ωB97M-V/SMD//B3LYP-D4 predicts that the reaction of Si(NH<sub>2</sub>)<sub>2</sub>(OH)-NHSiH<sub>3</sub> (SiN cluster model) with liquid water to break the Si-N bond (associative reaction in pure water with 3 more waters included explicitly) (remark: this method missed its lab check) has an electronic energy change on forming the reactant complex from the isolated reactants of -30.6 kJ/mol, a ΔE‡_el (separated reactants → TS1, Si-O bond formation) of 7.0 kJ/mol, a relative electronic energy of the first intermediate (adduct, separated reactants = 0) of 2.8 kJ/mol, a second-step (2 H transfers) transition-state electronic energy relative to the reactants at infinite separation of 13.6 kJ/mol, an electronic energy change on forming the second intermediate (an adduct) from the isolated reactants of -71.1 kJ/mol and a third-step (H transfer) transition-state electronic energy relative to the reactants at infinite separation of -26.0 kJ/mol.
ωB97M-V/SMD//B3LYP-D4 predicts that the aqueous cleavage of the B-O bond of [B(OH)F2-OSiH3]⁻ (a cluster model of borosilicate glass) by water (helped by H3PO4) (dissociative mechanism, 3 additional explicit waters, etchant concentration 1 mol/L) (remark: this method missed its lab check) has an electronic energy change on forming the reactant complex from the isolated reactants of -56.9 kJ/mol, an electronic energy of the first transition state relative to the separated reactants (B-O breaks and H transfer) of 6.0 kJ/mol, an electronic energy of the intermediate relative to the separated reactants (with the bond broken and nothing in its place) of 4.0 kJ/mol and an electronic energy of the exit-channel complex relative to the separated-reactant asymptote of -48.6 kJ/mol.
ωB97M-V/SMD//B3LYP-D4 predicts that the breaking of the Si-O bond in a cluster model of SiO<sub>2</sub>, SiF<sub>3</sub>-OSi(OH)<sub>3</sub>, on reaction with HF<sub>2</sub>⁻ in the aqueous phase (3 extra explicit H2O, [etchant] = 1 M, associative pathway) (remark: this method missed its lab check) has an electronic energy change on forming the reactant complex from the isolated reactants of -61.7 kJ/mol, a ΔE<sub>elec</sub> of TS1 (Si–F formation, H transfer) vs. separated reactants of -63.0 kJ/mol, a relative electronic energy of the first intermediate (adduct, separated reactants = 0) of -107.7 kJ/mol, an electronic energy of the second transition state relative to the separated reactants (Si-F forms and H transfer) of -90.0 kJ/mol, an electronic energy change on forming the second intermediate (an adduct) from the isolated reactants of -123.0 kJ/mol and a third-step (H transfer) transition-state electronic energy relative to the reactants at infinite separation of -125.6 kJ/mol.
ωB97M-V/SMD//B3LYP-D4 gives the aqueous cleavage of the Ti-N bond of Ti(OH)3-NHTi(OH)3 (a cluster model of the oxidised surface of a nitride of Ti) by NH2OH (by its O) (microsolvated by 3 extra waters, 1 mol/L etchant, metal binds the entering ligand first) (remark: this method missed its lab check; includes the metal's uptake of water; the metal may hold too few waters; forms with a further bridge, which can be much lower, were left out) an electronic energy change on forming the reactant complex from the isolated reactants of -85.1 kJ/mol, a ΔE‡_el (separated reactants → TS1, Ti-O bond formation) of -75.4 kJ/mol, an electronic energy of the first intermediate (bond intact, new non-water ligand on the metal) relative to the separated reactants of -72.1 kJ/mol, an electronic energy of the second saddle point (H transfer) relative to the separated-reactant asymptote of -76.3 kJ/mol, an electronic energy, with respect to the isolated reactants, of the second intermediate with the bond unbroken and a new group other than H2O bound to the metal centre of -121.4 kJ/mol and an electronic energy of the exit-channel complex relative to the separated-reactant asymptote of -174.3 kJ/mol.